A nearest-neighbor Mg_{Hf}–N_{O} pair in monoclinic hafnium(IV) oxide (P21/c) (charge +2, at a 3-fold site of O, C1 symmetry) was studied in RPBE at r2SCAN's lattice, where its bond length N-O (the shortest at the defect) equals 1.326 Å.

cyclo[C(CH3)CH2CH2CH2CH]* + * → cyclo[C(CH3)CH2CH2CHCH]* + H* on Al3Sc(111) (Al/Sc-terminated) was studied in r2SCAN+rVV10//rev-vdW-DF2 (remark: not checked against measurements), where its reaction energy (each species adsorbed separately) equals -0.16 eV.

Within ωB97X-D3(BJ), the reactant complex of the gas-phase ligand exchange CuCl + SiH3N(CH3)2 → Cu(N(CH3)2) + SiH3Cl (singlet) is found to have a Cu-Cl distance (bond that the reaction breaks) of 2.09 Å, a Cu-Cl Mayer bond order (bond that the reaction breaks) of 1.01, a Si-N distance (bond that the reaction breaks) of 1.78 Å, a Si-N Mayer bond order (bond that the reaction breaks) of 0.89, a Cu-N distance (bond that the reaction forms) of 1.96 Å and a Cu-N Mayer bond order (bond that the reaction forms) of 0.48.

Within LAK ΔSCF on r2SCAN geometries, an O atom (neighbours Ga at 1.81 Å (which has 4 O), Zn at 2.04 Å (4 O), In at 2.13 Å (5 O)) in amorphous In-Ga-Zn oxide (In:Ga:Zn = 1:1:2) (defect-free, quenched sample 2) (remark: not checked against measurements; a learned potential made the glass) is found to have a core-level O 1s binding-energy shift (relative to its element's mean in the defect-free film) of -0.42 eV.

a Ge dangling bond (backed by two Ge and one O) with added OH near the interface of HfO2 on Ge(001) (0.3 Å into the Ge from interface 2, the lower (001) face of Ge against HfO2) was studied in HSE (remark: one site in one model; the passivant also bonds to other atoms), where its net spin moment (charge state 0) equals 0.00 μB.

An Al atom (bonded to 5 O at 1.76 to 2.09 Å; 0.3 Å into the amorphous In3GaZn2O8 from the interface) in a stack of amorphous Al2O3/amorphous In3GaZn2O8 heterostructure was studied in r2SCAN ΔSCF on HSE06 geometries (remark: atoms' shifts narrowly missed their lab check; one small model of the interface; the frozen core made Al's shifts 12% off in test molecules; includes this model's interface dipole), where its core-level Al 2p binding-energy shift (relative to the mean line inside the amorphous Al2O3) equals -0.38 eV.

Within HSE06 on r2SCAN geometries, an O atom (bonded to 1 In and 2 Ga; 3.78 Å from the defect) at an O vacancy holding two H (charge +2; as one H on metal and a hydroxyl; the missing O was bonded to 2 In, 1 Ga and 1 Zn; nearest metals Zn at 2.0 Å, Ga at 2.1 Å, In at 2.5 Å, In at 2.9 Å and Ga at 3.2 Å) in amorphous In-Ga-Zn oxide (In:Ga:Zn = 1:2:1) (remark: such values missed their lab check; a learned potential made the glass) is found to have a quadrupole coupling C_Q of ¹⁷O of 5.77 MHz.

gaseous SeF⁺ (triplet, cation of: selenium monofluoride) was studied in ωB97X-D3(BJ), where its Se-F distance equals 1.657 Å.

A Ga atom (bonded to 4 As at 2.45 to 2.46 Å; 8.2 Å into the GaAs from the interface) in a stack of Al2O3 on GaAs(001) (As-term.) was studied in PBEsol ΔSCF on HSE06 geometries (remark: atoms' shifts narrowly missed their lab check; one small model of the interface), where its core-level Ga 2p binding-energy shift (relative to the mean line inside the GaAs) equals 0.01 eV, its initial-state part of the Ga 2p shift (relative to the mean line inside the GaAs) equals 0.01 eV and its final-state (screening) part of the Ga 2p shift (relative to the mean line inside the GaAs) equals 0.00 eV.

Within r2SCAN+rVV10, the reaction [C6H5N]H* + Ta(NMe2)5 → [C6H5N]Ta(NMe2)4* + HNMe2 (Ta(NMe2)5 = pentakis(dimethylamido)tantalum) at a full inhibitor layer of aniline (bound by aniline → C6H6N* + ½ H2; 2.0 per nm²) on W (110), bare (1.48 nm² cell) (remark: an unconfirmed saddle) is found to have a Bader charge of the reacting H atom at the transition state of 0.49 e and a Bader charge of the reacting Ta atom at the transition state of 2.62 e.

Within LAK on r2SCAN geometries, an In atom (bonded to 5 O at 2.09 to 2.22 Å) (the higher in coupling of 2 such) in InGaZnO4 in a low-density amorphous state at 4.75 g/cm³ (defect-free, quenched sample 2) (remark: such values missed their lab check, which had only other elements; a learned potential made the glass) is found to have a quadrupole coupling C_Q of ¹¹⁵In of 175 MHz.

Within PBEsol+SOC + Landauer transport, the CsCl-type IrAl(110) / C11b WSi2(110) junction (listed from the bottom up, matched at 11:8 surface cells, strained by up to 1.9%, each crystal's close-packed rows turned from the last one's by 13°) (remark: the same calculation in r2SCAN missed its lab check on sharp joins of pure metals; an idealized interface; sensitive to the cell, as the crystal has few channels) is found to have a specific resistance of 20.4 fΩ m², a mean electron reflection probability (incident from the lower IrAl) of 87.7 %, a mean electron reflection probability (incident from the upper WSi2) of 69.8 % and a Landauer conductance per area of 0.03853 ×10¹⁵ S/m².